Within r²SCAN+rVV10, the ligand transfer F* + Sn(acac)2 → acac* + SnF(acac), which hands acac to a top Al atom (originally bonded to 2 O and 2 F) on α-Al₂O₃(0001) slab with a fluorinated surface holding 10.2 F per nm² (1.37 nm² slab cell) (remark: the starting site has a lower form) is found to have a length of the new O-Al bond in the product of 1.81 Å.